Within HSE06 on r2SCAN+rVV10 geometries, a free-standing (110) film of 8 cation layers cut from polar orthorhombic (Pca21) HfO2 (polar axis c, bare) (remark: not checked against measurements) is found to have a surface energy (mean of both faces) of 1.67 J/m2, an energy relative to the bulk monoclinic (P21/c) phase of 546.4 meV per cation, an energy of the crystal that it was cut from relative to the bulk monoclinic (P21/c) phase of 72.4 meV per cation and a magnitude of the difference between its faces' vacuum levels of 0.00 eV. an isolated slab with 4 metal-atom layers built from bulk P21/c Hf0.5Zr0.5O2 in the (001) orientation (Hf and Zr in alternate planes, bare) was studied in r2SCAN+rVV10 (remark: not checked against measurements), where its surface energy (mean of both faces) equals 1.89 J/m2, its energy relative to the bulk monoclinic (P21/c) phase equals 785.8 meV per cation, its energy of the crystal that it was cut from relative to the bulk monoclinic (P21/c) phase equals 0.4 meV per cation and its magnitude of the difference between its faces' vacuum levels equals 0.05 eV. Within r2SCAN on r2SCAN+rVV10 geometries, a freestanding (111)-oriented ZrO2 thin film 3 cation layers thick, cut from the ferroelectric orthorhombic Pca2_1 phase (polar axis c, with 1 × (OH⁻ added on the positive face and H⁺ added on the negative face) per 46 Å² cell) (remark: not checked against measurements) is found to have a surface energy (mean of both faces, relative to the crystal and free H2O at 0 K) of 0.97 J/m2, an energy relative to the bulk monoclinic (P21/c) phase and free H2O at 0 K of 510.7 meV per cation, an energy of the crystal that it was cut from relative to the bulk monoclinic (P21/c) phase of 50.0 meV per cation and an energy change from the bare film (per pair of charges put on the faces, taking up H2O, negative if favorable) of -1.853 eV. The (111) surface of IrSi [Pnma] (outer planes as cut: Ir/Si2/Ir/Si at depths of 0.0/0.1/0.2/0.5 Å, axes: 5.6 × 3.3 × 6.3 Å) was studied in r2SCAN+rVV10//rev-vdW-DF2 (remark: not checked against measurements), where its surface energy equals 2.61 J/m2. Within HSE06 on r2SCAN+rVV10 geometries, a free-standing (100) film of 5 cation layers cut from brookite (Pbca) TiO2 (indexed on a 9.2 × 5.4 × 5.1 Å cell, bare) (remark: not checked against measurements) is found to have a surface energy (mean of both faces) of 1.02 J/m2 and a magnitude of the difference between its faces' vacuum levels of 0.16 eV. Within one-shot HSE06 on r2SCAN+rVV10 orbitals and geometries, a freestanding (11-20)-oriented film of wurtzite GaN (P63mc, 11 cation layers thick) (bare) (remark: not checked against measurements) is found to have a surface energy (mean of both faces) of 1.88 J/m2 and an energy relative to the bulk wurtzite (P63mc) phase of 304.4 meV per cation. Within r2SCAN+rVV10//rev-vdW-DF2, cubic PdAl(110) surface [P2_13, No. 198] (outer planes as cut: Al/AlPd/Pd/Pd at depths of 0.0/0.7/1.4/1.7 Å) (remark: not checked against measurements) is found to have a surface energy of 2.10 J/m2. CoSi2(553) surface (fluorite structure, unreconstructed, terrace ending in a whole Si-Co-Si layer, vicinal to (111), third lowest-energy edge termination in PBEsol at midway chemical potentials, whose least coordinated atom is Co with 4 neighbours, with 1 fewer Si atom per period than the crystal and its terraces would have) was studied in PBEsol (remark: not checked against measurements), where its surface energy (chemical potentials midway between the pure elements' limits) equals 2.17 J/m2. orthorhombic PtSi(102) surface [Pnma, No. 62] (outer planes as cut: Si/Pt/Si2/Pt at depths of 0.0/0.1/0.4/0.7 Å, axes: 5.7 × 3.6 × 6.0 Å) was studied in r2SCAN+rVV10//rev-vdW-DF2 (remark: not checked against measurements), where its surface energy (at mid-range chemical potentials) equals 1.91 J/m2. a free-standing α-PbO2-type (Pbcn) GeO2(001) slab with 3 cation layers (indexed on a 4.3 × 5.3 × 4.8 Å cell, bare) was studied in r2SCAN+rVV10 (remark: not checked against measurements; it may have no barrier to the lower form; only metastable), where its surface energy (mean of both faces) equals 1.92 J/m2, its energy relative to the bulk rutile (P42/mnm) phase equals 1013.1 meV per cation, its energy above the lowest structure found for this film equals 140 meV per cation and its magnitude of the difference between its faces' vacuum levels equals 0.00 eV. Within r2SCAN on r2SCAN+rVV10 geometries, an unsupported ultrathin film of alpha-phase Al2O3 (corundum, R-3c) consisting of 12 cation layers parallel to (10-10) (indexed on a 4.8 × 4.8 × 13.0 Å cell, with 3 HF taken up on each face per 62 Å² cell) (remark: not checked against measurements) is found to have a surface energy (mean of both faces, relative to the crystal and free HF at 0 K) of 0.44 J/m2, an energy relative to the bulk α (corundum, R-3c) phase and free HF at 0 K of 70.3 meV per cation and an energy change from the bare film (per HF taken up, negative if favorable) of -2.512 eV.